DFT results

When CdSrAg2Cl6 in R3 is calculated with evGW0@r²SCAN, the theoretical smallest direct gap is 4.706 eV.

We ran DFT-LDA on SrHSI in P6_3mc (remark: doubtful: it relaxed to a cell whose proportions differ from the given one's by over 8%) and found that its volume is 27 Å³ per atom.

We ran DFT (PBEsol) on PtPdSb in F-43m and found that its density of states within about 0.2 eV of the Fermi energy is 0.591 states/eV per atom, its average band velocity magnitude at EF is 7.209 10⁵ m/s, its c11 is 145.9 GPa, its c12 is 151.6 GPa, its c44 is -10.79 GPa and its ħω_p (directional average) is 6.516 eV.

We ran DFT-LDA on NbAlO4 in Cmmm and found that its volume is 10 Å³ per atom.